DFT results

formula & symmetry & case & expt. & method & remark & result \\
\hline
Mo$_3$Nb$_5$ & P4/mmm, no. 123 & +2% biaxial strain in the (100) plane, other dimensions held & - & SevenNet-l3i5 (machine-learned potential) & - & minimum optical phonon frequency ω$_{min}$ at the Γ point (imaginary modes negative) 43.55 cm⁻¹ \\
ScIr2Ga & Fm-3m & -2% biaxial strain in the (110) plane & - & DFT-PBEsol & - & electronic density of states near the Fermi level (within about 0.2 eV) 0.105 states/eV per atom; strain energy per atom 15.52 meV/atom; average in-plane normal stress (+ tensile, − compressive) -8.807 GPa \\
Hg$_3$CdMgS$_5$ & R3m, no. 160 & -3% biaxial strain in the (10-10) plane & - & DFT-r2SCAN & - & a-axis lattice constant 4.232 Å; unit-cell parameter c 49.11 Å; ρ$_{calc}$ 6.084 g cm⁻³; mean nearest-neighbour distance 2.498 Å; minimum first-shell distance around Mg 2.424 Å; d$_{max}$ from Mg to its first coordination shell 2.492 Å \\
Al$_3$CuAs$_2$Te$_2$ & P$\bar{4}$m2, no. 115 & on the lattice of CuGa3As2Te2 & - & BEEF-vdW & without LO-TO splitting & maximum zone-center phonon frequency (no LO-TO splitting) 356 cm⁻¹ \\
Zn$_3$Hg$_2$MgTe$_6$ & P3m1, no. 156 & - & - & DFT-HSE06 & - & a-axis lattice constant 4.473 Å; unit-cell parameter c 22.09 Å; ρ$_{calc}$ 6.019 g cm⁻³; mean nearest-neighbour distance 2.715 Å; minimum first-shell distance around Hg 2.799 Å; d$_{max}$ from Hg to its first coordination shell 2.821 Å \\
Na$_2$RbLiS$_2$ & P4mm, no. 99 & - & - & WC & without LO-TO splitting & maximum zone-center phonon frequency (no LO-TO splitting) 327 cm⁻¹ \\
wurtzite HgSe & - & - & HgSe (F-43m): thermal conductivity = 1 W/(m K) (300 K) & DFT-PBEsol & doubtful & lattice thermal conductivity at 300 K, averaged over x, y and z 1.073 W/(m·K); 300 K lattice thermal conductivity (LTC) transverse to the c axis 0.993 W/(m·K); c-axis κ$_{lat}$ at 300 K 1.231 W/(m·K); average lattice thermal conductivity of the isotopically pure crystal at 300 K 1.075 W/(m·K) \\
Cu$_3$Pd & Cmcm, no. 63 & - & - & DFT-PBEsol & - & electronic density of states near the Fermi level (within about 0.2 eV) 0.343 states/eV per atom \\
GaPd$_2$MgSr & I$\bar{4}$m2, no. 119 & - & - & DFT-PBEsol & - & volume per atom 20 Å³ per atom \\
CsAg2F3 & Immm & - & - & DFT-HSE06 & without LO-TO splitting & maximum zone-center phonon frequency (no LO-TO splitting) 290 cm⁻¹ \\
ZrHf$_2$N$_4$ & C2/m, no. 12 & - & - & DFT-r2SCAN & - & avg. distance from Hf to its 6 NNs 2.211 Å; avg. distance from Zr to its 6 NNs 2.229 Å \\
La$_2$CuN$_2$ & I4/mmm, no. 139 & - & - & optB86b-vdW & - & formation energy -1.2 eV per atom \\
Ru$_5$NiTi & P4/mmm, no. 123 & - & - & DFT-PBEsol & - & formation energy 0.3 eV per atom \\
Fe4Al3GaGe4 & I4mm & - & - & LAK & - & electronic density of states near the Fermi level (within about 0.4 eV) 0.511 states/eV per atom \\
Al$_4$P$_2$AsSb & R3m, no. 160 & - & - & r2SCAN+D3(BJ) & - & volume per atom 23 Å³ per atom \\
K2CaMgF6 & Fm-3m & - & - & DFT-r2SCAN & - & average electron effective mass 0.54 m_0 \\